ScBiSb2Se3Te3 (No. 6) | PBE+D3(BJ) | mean spacing of the layers: 9.785 Å
Hf2ZrSe6 (C2/m) | PBE+D3(BJ) | mean spacing of the layers: 6.061 Å
WSeS (No. 12) | r²SCAN+D3(BJ) | mean spacing of the layers: 6.426 Å
MoSeS (No. 12) | PBE+D3(BJ) | mean spacing of the layers: 6.242 Å
NbWS4 (No. 6) | PBE+D3(BJ) | mean spacing of the layers: 5.879 Å
WMoO6 (No. 6) | rev-vdW-DF2 | mean spacing of the layers: 7.088 Å
As2Se3 (No. 14) | PBE+D3(BJ) | mean spacing of the layers: 4.838 Å
In3GaTe2Se2 (Cm) | PBE+D3(BJ) | mean spacing of the layers: 8.475 Å
Fe2VSe4 (C2/m) | rev-vdW-DF2 | mean spacing of the layers: 6.177 Å
Hf3ZrS8 (C2/m) | PBE+D3(BJ) | mean spacing of the layers: 5.747 Å
TaMoS4 (Cm) | PBE+D3(BJ) | mean spacing of the layers: 5.874 Å
Bi2Sb4Se6Te3 (No. 12) | r²SCAN+D3(BJ) | mean spacing of the layers: 9.873 Å
ZrSnS4 (No. 10) | PBE+D3(BJ) | mean spacing of the layers: 5.721 Å
ZrSnSe4 (No. 12) | PBE+D3(BJ) | mean spacing of the layers: 5.992 Å
WVS4 (No. 12) | PBE+D3(BJ) | mean spacing of the layers: 5.902 Å
Mo2SeS3 (No. 8) | PBE+D3(BJ) | mean spacing of the layers: 6.134 Å
Hf2ZrTiS8 (No. 12) | PBE+D3(BJ) | mean spacing of the layers: 5.701 Å
NbSSe (No. 6) | PBE+D3(BJ) | mean spacing of the layers: 6.055 Å
Sn2PtS2Se4 (Cm) | PBE+D3(BJ) | mean spacing of the layers: 5.646 Å
AlNbN2Br2 (Pm) | PBE+D3(BJ) | mean spacing of the layers: 5.612 Å
HfTiS4 (No. 10) | r²SCAN+D3(BJ) | mean spacing of the layers: 5.767 Å
HfZrS2Se2 (No. 8) | r²SCAN+D3(BJ) | mean spacing of the layers: 6.022 Å
PdTa2S2Se4 (Cm) | PBE+D3(BJ) | mean spacing of the layers: 5.942 Å
W2Se3S (No. 8) | PBE+D3(BJ) | mean spacing of the layers: 6.332 Å